First-principles data

Compound & Symmetry & System & Functional & Result \\
\hline
gray antimony (Sb) & - & - & G0W0 from HSE06 with spin-orbit coupling & inversion energy by G0W0 (negative if inverted) -1.60 eV; margin of the class by G0W0 0.38 eV; lasting inversion energy by G0W0 -0.38 eV \\
K2 Mg1 Sn1 & P6_3/mmc, hexagonal & - & G0W0 from HSE06 with spin-orbit coupling & inversion energy by G0W0 (negative if inverted) 0.07 eV; margin of the class by G0W0 0.07 eV; lasting inversion energy by G0W0 0.07 eV \\
Ge1 Sn3 & Pmma, orthorhombic & start: HSE06 & G0W0 from HSE06 with spin-orbit coupling & inversion energy by G0W0 (negative if inverted) -0.92 eV \\
TlBiSe2 & P63/mmc & - & G0W0 from HSE06 with spin-orbit coupling & inversion energy by G0W0 (negative if inverted) 0.28 eV; margin of the class by G0W0 0.28 eV \\
W3Si4 & I4/mmm & - & G0W0 from HSE06 with spin-orbit coupling & inversion energy by G0W0 (negative if inverted) -0.90 eV; margin of the class by G0W0 0.05 eV; lasting inversion energy by G0W0 -0.05 eV \\
As1 Te2 Tl1 & R-3m, rhombohedral & - & G0W0 from HSE06 with spin-orbit coupling & inversion energy by G0W0 (negative if inverted) 0.43 eV; margin of the class by G0W0 0.43 eV; lasting inversion energy by G0W0 0.43 eV \\
Pb1 S2 Sn1 & R-3m, rhombohedral & - & G0W0 from HSE06 with spin-orbit coupling & inversion energy by G0W0 (negative if inverted) 0.43 eV; margin of the class by G0W0 0.43 eV; lasting inversion energy by G0W0 0.43 eV \\
Ge1 S1 & R-3m, rhombohedral & - & G0W0 from HSE06 with spin-orbit coupling & inversion energy by G0W0 (negative if inverted) 0.96 eV; margin of the class by G0W0 0.96 eV; lasting inversion energy by G0W0 0.96 eV \\